Computed values

crystal  symmetry  system  method  remark  activation energy for net-transport (non-tracer) diffusion of whole formula units in the basal plane at 300 °C [eV]  base-10 logarithm of the in-plane (basal) formula-unit diffusion coefficient for net, non-tracer transport, in cm²/s, at 100 °C  base-10 logarithm of the in-plane (basal) formula-unit diffusion coefficient for net, non-tracer transport, in cm²/s, at 300 °C  base-10 logarithm of the in-plane (basal) formula-unit diffusion coefficient for net, non-tracer transport, in cm²/s, at 400 °C
tetragonal Al$_{3}$Hf  I4/mmm, No. 139  Hf-rich by 0.2 at.%, D0_22 phase  RPBE + transition-state theory with r2SCAN vibrations  the same calculation in r2SCAN missed its lab check on diffusion in compounds; a lower path may exist  2.59  -38.2  -26.1  -22.7